| compound | symmetry | system | theory | remark | result |
|---|---|---|---|---|---|
| trigonal Ti₂NbN₃ | P-3m1 | +0.75% uniaxial strain along [0001] | LDA (VWN) | - | DOS within ~0.2 eV of EF 0.451 states/eV per atom |
| hexagonal ordered Pt₂Ge₀.₅Sn₀.₅ | P-6m2 | - | DFT (PBEsol) | - | DOS within ~0.2 eV of EF 0.529 states/eV per atom |
| Zr2CSn MAX phase | P63/mmc | +1.5% biaxial strain in the (0001) plane, other dimensions held | revTPSS | - | DOS within ~0.2 eV of EF 0.393 states/eV per atom |
| rock-salt YSb | Fm-3m | - | LAK | - | DOS within ~0.2 eV of EF 0.106 states/eV per atom |
| hexagonal MoReS₂Se₂ | P-6m2 | +0.5% biaxial strain in the (0001) plane | PBE+D3(BJ) | - | DOS within ~0.2 eV of EF 0.416 states/eV per atom; energy difference ΔE with respect to the unstrained lattice 0.434 meV atom⁻¹; average in-plane stress (tensile positive) 0.863 GPa |
| cubic Nb₃Ga | Pm-3m | on the lattice of Nb3Si | DFT (PBEsol) | doubtful: the k-mesh, or the interpolation on it, may be too coarse | DOS within ~0.2 eV of EF 1.074 states/eV per atom; mean Fermi velocity ⟨vF⟩ 3.500 10⁵ m/s |
| orthorhombic Ag₄Cu₃Al | Pmm2 | - | DFT (PBEsol) | - | DOS within ~0.2 eV of EF 0.291 states/eV per atom |
| monoclinic ordered Zr₀.₂₅Ti₀.₇₅Si | Pm | +1.2% biaxial strain in the (001) plane | DFT (PBEsol) | - | DOS within ~0.2 eV of EF 0.307 states/eV per atom; energy difference ΔE with respect to the unstrained lattice 3.647 meV atom⁻¹; average in-plane stress (tensile positive) 3.340 GPa |
| orthorhombic AuAg₃ | Cmmm | - | r2SCAN meta-GGA | - | DOS within ~0.2 eV of EF 0.262 states/eV per atom; mean Fermi velocity ⟨vF⟩ 12.77 10⁵ m/s |
| Be2Cu | Fd-3m | - | RPBE | - | DOS within ~0.2 eV of EF 0.161 states/eV per atom |
| TaWSe₄ | - | isolated sheet | r2SCAN meta-GGA | - | DOS within ~0.2 eV of EF 0.440 states/eV per atom |
| hexagonal CoTe | P6₃/mmc | - | rSCAN | - | DOS within ~0.2 eV of EF 0.693 states/eV per atom; mean Fermi velocity ⟨vF⟩ 4.091 10⁵ m/s |